Crystal; Space group; Theory; Result
NaLaSe2; R-3m, #166; r²SCAN; ΔHf -2.0 eV per atom
SrZnBr4; I41/a; HSE; computed min. direct gap 4.71 eV